Computed values

We ran PET-MAD-S 1.6 (machine-learned potential) on Mo2Ru (I4/mmm) (remark: without LO-TO splitting) and found that its highest-frequency Γ mode without LO–TO splitting is 249 cm-1. When AgCu (P4/nmm) is calculated with LDA, the N(E) within ~0.2 eV of EF is 0.271 states/eV per atom. We ran r2SCAN+SOC on tetragonal TiMo₂Pt₂Al₃ (P4mm) and found that its atomic volume is 15 Å³ per atom. When orthorhombic Ta₂NbV₃Mn₆ (Cmmm) ((010) plane strained biaxially by +2%) is calculated with GGA-PBEsol, the N(E) within ~0.4 eV of EF is 0.541 states/eV per atom, the total energy per atom referenced to zero strain is 11.49 meV/atom and the ⟨σ∥⟩ (tension positive) is 7.073 GPa. We ran PET-MAD-S 1.6 (machine-learned potential) on cubic Pd₇In (Fm-3m) and found that its min. optical phonon freq. at Γ (imag. as negative) is 81.90 cm-1. We ran HSE on RaSnF6 (R-3) and found that its calculated energy band gap is 7.7 eV. When TaPt2 (Immm) is calculated with GGA-PBEsol (remark: without LO-TO splitting), the highest-frequency Γ mode without LO–TO splitting is 173 cm-1. When spinel cadmium indate (-0.5% strain applied along the [001] axis) is calculated with GGA-PBEsol, the total energy per atom referenced to zero strain is 0.089 meV/atom and the uniaxial stress (tension positive) is -0.411 GPa. When tetragonal Cu₄SO₃ (I-42m) is calculated with r2SCAN+D4, the N(E) within ~0.4 eV of EF is 0.501 states/eV per atom and the energy of mixing ΔE_mix (reference states: CuO and CuS, both in space group P42/mmc) is 73.15 meV/atom. When rhombohedral HgMg₅S₄Te₂ (R3) is calculated with r²SCAN, the formation energy from the elements is -1.2 eV atom⁻¹. We ran DSH on cubic K₂NaIrH₆ (Fm-3m) (biaxially strained by +1.6% in the (110) plane, cell otherwise fixed) and found that its calculated energy band gap is 5.8 eV. We ran BEEF-vdW on In4AlP2Sb3 (R3m) and found that its GH is 22.16 GPa, its polycrystalline Young's modulus (Hill) is 56.78 GPa, its elastic stiffness coefficient c11 is 75.80 GPa, its elastic stiffness coefficient c12 is 29.25 GPa, its elastic stiffness coefficient c13 is 23.15 GPa and its elastic stiffness coefficient c33 is 86.07 GPa.